| Compound | Space group | Functional | Mean electron effective mass [electron masses] |
|---|---|---|---|
| C₈H₆AgF₆N₄P | No. 43 | r2SCAN+rVV10 | 4.60 |
| TlAtBr₂ | No. 166 | r2SCAN+rVV10 | 0.59 |
| PaCe₂Cs₂Se₆ | No. 12 | r2SCAN+rVV10 | 31.00 |
| NbBaF₆ | No. 166 | DFT (r2SCAN) | 30.00 |
| AcH₂I | No. 164 | r2SCAN+rVV10 | 0.86 |
| C₆H₁₀O₃N₂·H₂O | No. 1 | r2SCAN+rVV10 | 2.60 |
| CsCuRhBr6 | C2 | r2SCAN+rVV10 | 9.40 |
| TlNaP₂O₆ | No. 15 | DFT (r2SCAN) | 0.65 |
| Ba₅Sb₂OSe | No. 123 | r2SCAN+rVV10 | 0.29 |
| MgV(CO3)2 | R-3 | r2SCAN+U | 3.90 |
| Ba5Re3O15F | P63cm | DFT (r2SCAN) | 20.00 |
| Ti₂NiO₅ | No. 15 | r2SCAN+U | 2.80 |
| GaNbF6 | P312 | DFT (r2SCAN) | 11.00 |
| C₃H₅N₅O₆ | No. 2 | r2SCAN+rVV10 | 42.00 |
| InNa₂RbBr₄ | No. 10 | r2SCAN+rVV10 | 0.75 |
| UNaS₃ | No. 11 | r2SCAN+rVV10 | 37.00 |
| P₄N₄Cl₈ | No. 86 | r2SCAN+rVV10 | 1.60 |
| La₂CN₃I | No. 65 | DFT (r2SCAN) | 0.90 |
| CaAg2F8 | I422 | DFT (r2SCAN) | 3.00 |
| SnRb₂Br₅Cl | No. 107 | r2SCAN+rVV10 | 0.37 |
| Au₂RaO₄ | No. 88 | DFT (r2SCAN) | 8.20 |
| C₄H₅N₃O₂ | No. 14 | r2SCAN+rVV10 | 2.90 |
| Cu₂YLaO₄ | No. 164 | DFT (r2SCAN) | 0.96 |
| ordered Ta₀.₅Nb₀.₅O₂ | No. 12 | DFT (r2SCAN) | 1.30 |